When RbSnF3 (R-3) is calculated with vdW-DF-cx, the calculated direct band gap is 4.24 eV.